Computed values

| compound | symmetry | system | theory | remark | defect formation enthalpy ΔH_f [eV] |
|---|---|---|---|---|---|
| Ag2AlPd3 | C2/m | neutral Pd vacancy (13-fold site), vs. pure elements, 36 atoms/cell | TM | doubtful: it includes the strain energy of another functional's geometry | 1.8 |